Calculated properties

1. PbGe3 (P63mc, No. 186): DFT (r2SCAN) density of states within about 0.2 eV of the Fermi level 0.135 states/eV per atom
2. ZrNbSi2 (Pmmm, No. 47): DFT (LDA) density of states within about 0.2 eV of the Fermi level 0.574 states/eV per atom, mean Fermi velocity 5.134 10⁵ m/s
3. Ga2NSb (P-4m2, No. 115): optB88-vdW (remark: doubtful) density of states within about 0.2 eV of the Fermi level 0.351 states/eV per atom
4. Zr2CN (P4/mmm, No. 123), biaxial ε∥ = +1.5%, (100) plane: DFT (PBE) density of states within about 0.2 eV of the Fermi level 0.261 states/eV per atom, mean Fermi velocity 7.905 10⁵ m/s, energy relative to the unstrained cell 8.913 meV/atom, mean in-plane stress, positive in tension 7.345 GPa